First-principles data

Within PBE+D3, a 2D sheet of Ge2SSe3 is found to have a density of states within about 0.4 eV of the Fermi level of 0.247 states/eV per atom.
Within DFT-r2SCAN, a neutral Ta-on-Hf antisite defect (Ta(Hf)) in Hf2Ta3C5 in C2/m, No. 12 (simulation box of 30 atoms) is found to have a density of states within about 0.4 eV of the Fermi level of 0.252 states/eV per atom.
Within DFT-PBEsol, Zr3C2N in Immm, No. 71 is found to have a density of states within about 0.4 eV of the Fermi level of 0.214 states/eV per atom.
Within r²SCAN+rVV10, a neutral Fe vacancy in NaFeAs in P4/nmm (24-atom cell) is found to have a density of states within about 0.4 eV of the Fermi level of 0.543 states/eV per atom.
IrS2 in Pa-3, No. 205 was studied in LDA (VWN) (remark: doubtful), where its density of states within about 0.4 eV of the Fermi level equals 0.669 states/eV per atom.
Within vdW-DF-cx, CuGaAl4O8 in F-43m, No. 216 is found to have a density of states within about 0.4 eV of the Fermi level of 0.055 states/eV per atom.
A S atom occupying a Sb lattice site (S(Sb)) (next to 6 Au and 3 Ca) in Ca3Au3PSb2 in P-6, No. 174 (8.33% S doping) was studied in DFT (LDA), where its density of states within about 0.4 eV of the Fermi level equals 0.139 states/eV per atom.
Within DFT-r2SCAN, Sn substituting for Si in Heusler Co2MnSi in Fm-3m (1 in 8) is found to have a density of states within about 0.4 eV of the Fermi level of 0.290 states/eV per atom, a net spin moment of the cell of 40 μB and a largest spin moment on one atom of 3.136 μB.
Ga in R-3m, No. 166 was studied in DFT-r2SCAN, where its density of states within about 0.4 eV of the Fermi level equals 0.228 states/eV per atom.
Within DFT-r2SCAN, a B atom occupying a C lattice site (B(C)) (site 3 of 3) in Hf4TiC5 in R-3m, No. 166 (20% B doping) is found to have a density of states within about 0.4 eV of the Fermi level of 0.174 states/eV per atom.
W2Mo2STe7 in Pm, No. 6 was studied in optB88-vdW, where its density of states within about 0.4 eV of the Fermi level equals 0.337 states/eV per atom.
PdNi3Si4 in Pm was studied in DFT-PBE, where its density of states within about 0.4 eV of the Fermi level equals 0.282 states/eV per atom.
A Ta atom occupying a W lattice site (Ta(W)) (site 1 of 4) in TiW7 in Cmmm, No. 65 (7.14% Ta doping) was studied in DFT-r2SCAN, where its density of states within about 0.4 eV of the Fermi level equals 0.564 states/eV per atom.
Within DFT-PBE, TiCoPtAl in Pmmm, No. 47 is found to have a density of states within about 0.4 eV of the Fermi level of 0.790 states/eV per atom, a spin polarisation near the Fermi level of 20.22 %, a largest spin moment on one atom of 0.907 μB, a shear modulus (Hill average) of 50.65 GPa, a Young's modulus (Hill average) of 137.8 GPa and a Poisson's ratio (Hill average) of 0.360.
Within GFN1-xTB (tight binding), NbSSe in Pm, No. 6 is found to have a density of states within about 0.4 eV of the Fermi level of 0.983 states/eV per atom.
NbWS4 in P-6m2 (under +3% of biaxial strain in the (0001) plane) was studied in rSCAN (remark: doubtful), where its density of states within about 0.4 eV of the Fermi level equals 0.363 states/eV per atom.
The neutral Al self-interstitial (Al(i)) in In3Al3N4As2 in P3m1, No. 156 (simulation box of 36 atoms) was studied in DFT-PBEsol, where its density of states within about 0.4 eV of the Fermi level equals 0.104 states/eV per atom.
Li2IrIn in F-43m, No. 216 was studied in PW91, where its density of states within about 0.4 eV of the Fermi level equals 0.317 states/eV per atom.
Nb substituting for W (site 5 of 5) in W5Ge2Si8 in I4mm (20% Nb) was studied in TPSS, where its density of states within about 0.4 eV of the Fermi level equals 0.201 states/eV per atom.
Within DFT-PBE, Li2Mg(100) in Cmcm, No. 63 (9.8 Å slab) is found to have a density of states within about 0.4 eV of the Fermi level of 0.534 states/eV per atom.
L12 LaPb3 in Pm-3m was studied in DFT (LDA), where its density of states within about 0.4 eV of the Fermi level equals 0.561 states/eV per atom.
BaTaO3 in Pm-3m, No. 221 was studied in DFT-r2SCAN, where its density of states within about 0.4 eV of the Fermi level equals 0.239 states/eV per atom.
Within PBE+D3(BJ), a W atom occupying a Mo lattice site (W(Mo)) (site 2 of 2) in NbMo3Se8 in Imm2, No. 44 (1-in-6 replacement) (remark: doubtful: the average over energy may be far from the value at the Fermi level itself, and can even change the other way) is found to have a density of states within about 0.4 eV of the Fermi level of 0.273 states/eV per atom.
A neutral Hf monovacancy (V(Hf)) in HfZrN in Pmn2_1, No. 31 (simulation box of 24 atoms) was studied in AM05, where its density of states within about 0.4 eV of the Fermi level equals 0.578 states/eV per atom.
PtIr2PdGe2Si2 in Pm, No. 6 was studied in PW91, where its density of states within about 0.4 eV of the Fermi level equals 0.207 states/eV per atom and its energy of mixing from PtPd3Ge2Si2 and PtIr3Ge2Si2 in the Pm structure equals -20.79 meV/atom.
A neutral Ti monovacancy (V(Ti)) in ZrTi3N4 in Pm-3m, No. 221 (simulation box of 32 atoms) was studied in DFT-PBEsol, where its density of states within about 0.4 eV of the Fermi level equals 0.407 states/eV per atom.
Within DFT (LDA), NiCu2 in Immm, No. 71 (remark: doubtful) is found to have a density of states within about 0.4 eV of the Fermi level of 0.777 states/eV per atom.
Within DFT-r2SCAN, a P atom occupying a N lattice site (P(N)) (next to 6 W) in Ta2W2CN3 in P3m1, No. 156 (1-in-12 replacement) is found to have a density of states within about 0.4 eV of the Fermi level of 0.209 states/eV per atom.
An As atom occupying a Si lattice site (As(Si)) (10-fold site) in CoNiSi4 in R-3m, No. 166 (6.25% As doping) was studied in DFT (LDA), where its density of states within about 0.4 eV of the Fermi level equals 0.206 states/eV per atom.
A neutral Si monovacancy (V(Si)) (10-fold site) in HfTiSi4 in F222, No. 22 (simulation box of 36 atoms) was studied in DFT-r2SCAN, where its density of states within about 0.4 eV of the Fermi level equals 0.383 states/eV per atom.
Si5C3 in Pm, No. 6 was studied in DFT (LDA), where its density of states within about 0.4 eV of the Fermi level equals 0.134 states/eV per atom.
Within r²SCAN+rVV10, a Bi atom occupying a Hf lattice site (Bi(Hf)) in HfTiTe4 in P-3m1, No. 164 (1-in-4 replacement) is found to have a density of states within about 0.4 eV of the Fermi level of 0.415 states/eV per atom.